Calculated properties

Q: What does PBEsol give for InAl2P2As in I-4m2 (on the lattice of InAl2P2Sb)?
A: The hole effective mass (harmonic mean over directions) is 0.199 m_0.

Task: estimate the MS2 result for zinc blende gallium(III) arsenide in F-43m (-1.5% biaxial strain in the (001) plane).
Answer: E_strain 3.039 meV atom⁻¹ and avg. in-plane stress (+ = tension) -1.637 GPa